| Formula | Symmetry | expt. | Theory | ρ [g/cm^3] | Energy above the convex hull of competing phases [meV per atom] | Cohesive energy E_c [eV/atom] |
|---|---|---|---|---|---|---|
| PbSnO3 | No. 148 | PbSnO3 (phase not stated): density 8.1 g/cm³ | r2SCAN+rVV10 | 7.58 | 31 | 4.69 |
| RbAu3Se2 | No. 164 | - | DFT-r2SCAN | 7.77 | -23 | 3.18 |
| KAsF4 | No. 5 | - | r2SCAN+rVV10 | 3.26 | 17 | 3.85 |
| ordered Ba0.5Sr0.5Te2 | No. 97 | - | r2SCAN+rVV10 | 5.55 | 19 | 3.74 |